Calculated properties

otherwise unpassivated Ge(001)-(2×1), reaction SiH2Cl* → SiHCl* + H* (decomposition of an adsorbed fragment; the group's H moves to a surface Ge atom that is three or more bonds from its site, and its Si atom bonds to a surface Ge atom that is two bonds from its site) at the two atoms of one dimer (Ge-SiH2Cl and Ge-Cl), in-plane supercell area 2.56 nm²
functional: RPBE//r²SCAN+rVV10
remark: r2SCAN+rVV10 missed its lab check on barriers; a higher saddle may lie on the way; a state with two lone dangling bonds may have a lower, spin-polarized form; other bonds change too; the reference surface relaxed to a lower form
forward reaction barrier, Ea,fwd: 1.28 eV
activation energy of the reverse reaction: 0.65 eV

α-cristobalite SiO2(101) with 4.9 NH2 per nm², etch step (*O)3Si(NH2) + HF(g) + HF(g) → (*O)2SiF(NH2) + *OH + HF(g) (HF breaking the Si-O back bond, with a second HF as the proton's relay), 1.63 nm² cell
functional: HSE06-D3(BJ)//r²SCAN+rVV10 with a CCSD(T) cluster correction
remark: r2SCAN+rVV10 missed its lab check on barriers; a higher saddle may lie on the way; the surface is metastable, as it has a lower form
barrier height ΔE‡ above the adsorbed pre-reaction complex: 1.69 eV
transition-state energy minus the sum of the isolated reactant energies: 0.41 eV
reverse barrier height measured from the adsorbed product state: 0.50 eV

otherwise clean Si(001)-2×1, with its top layer of Ge, reaction PHC(CH3)3* → PH* + H* + CH2C(CH3)2(g) (β-hydride elimination; the group's β H atom goes to a surface Ge atom that is two bonds from its site) at the two atoms of one dimer (Ge-PHC(CH3)3 and Ge-H), 2.36 nm² cell
functional: HSE06-D3(BJ)//r²SCAN+rVV10
remark: not checked against measurements
forward reaction barrier, Ea,fwd: 2.49 eV
reverse barrier height with respect to an intermediate: 1.50 eV

amorphous Si3N4 surface with 4.3 F/nm² and 4.3 NH/nm², etch step (*N)2(*NH)SiF + HF(g) + NH3(g) → (*N)(*NH)SiF2 + *NH + NH3(g) (HF breaking the Si-N back bond (to *N), with NH3 as the proton's relay), Si site with initial bond lengths Si-F 1.59 Å and Si-N 1.69, 1.80, 1.84 Å, breaking the 1.84 Å bond, 1.16 nm² cell
functional: HSE06-D3(BJ)//r²SCAN+rVV10
remark: r2SCAN+rVV10 missed its lab check on barriers; its edge-sharing tetrahedra may be unusually reactive; one patch of a glass that a learned potential made; one site of one small amorphous model; the surface is metastable, as it has a lower form
barrier height ΔE‡ above the adsorbed pre-reaction complex: 0.47 eV
transition-state energy minus the sum of the isolated reactant energies: -0.92 eV
reverse barrier height measured from the adsorbed product state: 1.74 eV
largest forward energy span between any two states of the reaction profile, including desorption: 0.49 eV

Si(100)-(2×1) slab fully H-capped at the dimers, one H per dimer atom, etch step (*Si)2SiBr2 + Br(g) → (*Si)SiBr3 + *Si• (Br• breaking the Si-Si back bond; once the site has reacted with 1 HBr), 1.18 nm² slab cell
functional: HSE06-D3(BJ)//r²SCAN+rVV10
remark: this method missed its lab check on barriers; a barrierless path may exist; a structure isn't fully relaxed; its electronic state is in doubt; semilocal DFT tends to lower or remove radicals' barriers; the path was followed in a higher electronic state
activation barrier from the start of the path: -0.05 eV
activation energy of the reverse reaction: 0.37 eV
Ea,overall (largest rise from any state to a later one): 0.00 eV

clean (0001)-oriented α-Al2O3 slab, etch step CH3Cl(g) → CH3 (on 1 O) + Cl (on 1 Al), with the surface's O-Al and O-Al formed (CH3Cl breaking its C-Cl bond), 1.37 nm² slab cell
functional: rev-vdW-DF2//r²SCAN+rVV10
remark: not checked against measurements
barrier height measured from the adsorbed state: 1.08 eV
relative energy of the transition state, with the separated reactants as zero: 0.24 eV
activation energy of the reverse reaction: 1.91 eV